{"compound": "Cr5Ir", "space_group": "P4/mmm", "system": "-3% biaxial strain in the (001) plane", "method": "OFR2", "remark": "doubtful", "net magnetic moment μ [Bohr magnetons per atom]": 0.21}
{"compound": "Co2Cu4Al", "space_group": "C2/m", "system": "-1% biaxial strain in the (001) plane", "method": "PBEsol", "net magnetic moment μ [Bohr magnetons per atom]": 0.22}
{"compound": "tetragonal neptunium tetrabromide", "space_group": "I4_1/amd, no. 141", "method": "r²SCAN", "net magnetic moment μ [Bohr magnetons per atom]": 0.60}
{"compound": "trigonal KMoOsO6", "space_group": "P-31c, no. 163", "method": "HSE06", "remark": "doubtful", "net magnetic moment μ [Bohr magnetons per atom]": 0.33}
{"compound": "tetragonal Pd5Ni4", "space_group": "I4/mmm, no. 139", "method": "PBEsol", "net magnetic moment μ [Bohr magnetons per atom]": 0.51}
{"compound": "monoclinic PbCoF4", "space_group": "C2/m, no. 12", "method": "HSE06", "net magnetic moment μ [Bohr magnetons per atom]": 0.50}
{"compound": "monoclinic Ti2NbVO8", "space_group": "P2/m, no. 10", "system": "(001) in-plane biaxial strain of +0.5%", "method": "r²SCAN", "net magnetic moment μ [Bohr magnetons per atom]": 0.17}
{"compound": "orthorhombic MgVO3", "space_group": "Cmcm, no. 63", "method": "HSE06", "net magnetic moment μ [Bohr magnetons per atom]": 0.20}
{"compound": "tetragonal IrMn", "space_group": "P4/mmm, no. 123", "method": "r2SCAN+SOC", "net magnetic moment μ [Bohr magnetons per atom]": 0.00}
{"compound": "tetragonal Ti4Mn3Pd", "space_group": "P4/mmm, no. 123", "system": "[110] axis strained uniaxially by +1.6%", "method": "LDA", "net magnetic moment μ [Bohr magnetons per atom]": 0.05}
{"compound": "tetragonal FeCoAl2", "space_group": "P4/mmm, no. 123", "system": "P4/mmm site ordering, fraction of unlike pairs = 33%", "method": "r2SCAN+rVV10", "remark": "doubtful", "net magnetic moment μ [Bohr magnetons per atom]": 0.17}
{"compound": "tetragonal Cd4MnSe4Te", "space_group": "I-4, no. 82", "method": "r2SCAN+rVV10", "net magnetic moment μ [Bohr magnetons per atom]": 0.50}